Simulation summary

cubic MgO (Fm-3m), Al replacing Mg next to N replacing O, charge 0, atom: Mg with 1 N at 2.07 Å and 5 O at 2.11 to 2.14 Å, 2.1 Å from the defect by r2SCAN meta-GGA → net Bader charge on Mg in the ground state 1.66 e, Bader charge difference Δq of Mg (defective minus pristine crystal) -0.01 e